Computed values

Formula  Case  Functional  Remark  Result
α-cristobalite SiO$_{2}$(101) surface with 4.9 single silanol groups per nm²  intact adsorbed BrF3, adsorbate coverage of 0.61 per nm²  r²SCAN on r²SCAN+rVV10 geometries  -  vacuum-level shift upon adsorption (vs. the adsorbate-free surface) 0.10 eV
pristine Ru(0001)  band of the antisymmetric C-H stretch of CH3 bonded to C (4 modes per cell) at the reacting site before the step ZnEt* → Zn* + Et* (earlier: ZnEt2 dissociates at its bond to Et), lateral cell size 1.0 nm²  rev-vdW-DF2  such values missed their lab check in r2SCAN+rVV10  intensity-weighted harmonic frequency ΣI_iω_i/ΣI_i 2962 1/cm
CH$_{3}$ adsorbed on the Ir(100) surface  -  r²SCAN+rVV10//rev-vdW-DF2  the same calculation in rev-vdW-DF2 missed its lab check  E$_{ad}$ (negative = bound) -2.38 eV; formation energy ΔE$_{f}$ with respect to gaseous CH$_{4}$ and H$_{2}$ -0.03 eV
monoclinic hafnium oxide  interstitial nitrogen neighboring hafnium-site titanium, μ$_{tot}$(q = +1) = 0 μB, μ$_{tot}$(q = 0) = 1 μB, q = +1 in a metastable atomic configuration  HSE  one charge is never the lowest (negative U)  (1+/0) CTL above the VBM 1.74 eV; (1+/0) CTL below the CBM 3.98 eV